* gaseous GaEt2Cl, name: chlorodiethylgallium: binary-encounter-Bethe (BEB) theory on G0W0 levels//ωB97X-D3(BJ) (remark: not checked against measurements) total cross section for ionization by electron impact at 10 eV 0.0400 Å², total cross section for ionization by electron impact at 12 eV 0.572 Å², total cross section for ionization by electron impact at 15 eV 2.66 Å², total cross section for ionization by electron impact at 20 eV 7.12 Å², total cross section for ionization by electron impact at 30 eV 13.2 Å², total cross section for ionization by electron impact at 50 eV 17.9 Å²
* gaseous AlMe3(OH2), name: aquatrimethylaluminium: binary-encounter-Bethe (BEB) theory on G0W0 levels//ωB97X-D3(BJ) (remark: not checked against measurements) total cross section for ionization by electron impact at 10 eV 0.153 Å², total cross section for ionization by electron impact at 12 eV 0.812 Å², total cross section for ionization by electron impact at 15 eV 2.77 Å², total cross section for ionization by electron impact at 20 eV 6.53 Å², total cross section for ionization by electron impact at 30 eV 11.7 Å², total cross section for ionization by electron impact at 50 eV 15.5 Å²
* gaseous MoClI, name: chloroiodomolybdenum: binary-encounter-Bethe (BEB) theory on G0W0 levels//ωB97X-D3(BJ) (remark: not checked against measurements) total cross section for ionization by electron impact at 10 eV 0.274 Å², total cross section for ionization by electron impact at 12 eV 1.58 Å², total cross section for ionization by electron impact at 15 eV 4.36 Å², total cross section for ionization by electron impact at 20 eV 8.02 Å², total cross section for ionization by electron impact at 30 eV 12.2 Å², total cross section for ionization by electron impact at 50 eV 14.7 Å²
* gaseous RuI2(CO), name: carbonyldiiodoruthenium: binary-encounter-Bethe (BEB) theory on G0W0 levels//ωB97X-D3(BJ) (remark: not checked against measurements) total cross section for ionization by electron impact at 10 eV 0.344 Å², total cross section for ionization by electron impact at 12 eV 2.27 Å², total cross section for ionization by electron impact at 15 eV 5.62 Å², total cross section for ionization by electron impact at 20 eV 10.0 Å², total cross section for ionization by electron impact at 30 eV 15.6 Å², total cross section for ionization by electron impact at 50 eV 19.1 Å²
* gaseous MoOCl(OH), name: chloro(hydroxo)oxomolybdenum: binary-encounter-Bethe (BEB) theory on G0W0 levels//ωB97X-D3(BJ) (remark: not checked against measurements) total cross section for ionization by electron impact at 10 eV 0.0852 Å², total cross section for ionization by electron impact at 12 eV 0.371 Å², total cross section for ionization by electron impact at 15 eV 1.73 Å², total cross section for ionization by electron impact at 20 eV 4.39 Å², total cross section for ionization by electron impact at 30 eV 7.94 Å², total cross section for ionization by electron impact at 50 eV 10.9 Å²
* gaseous Sn(OtBu)2, name: bis(tert-butoxo)tin: binary-encounter-Bethe (BEB) theory on G0W0 levels//ωB97X-D3(BJ) (remark: not checked against measurements) total cross section for ionization by electron impact at 10 eV 0.191 Å², total cross section for ionization by electron impact at 12 eV 1.17 Å², total cross section for ionization by electron impact at 15 eV 4.32 Å², total cross section for ionization by electron impact at 20 eV 11.5 Å², total cross section for ionization by electron impact at 30 eV 21.6 Å², total cross section for ionization by electron impact at 50 eV 29.8 Å²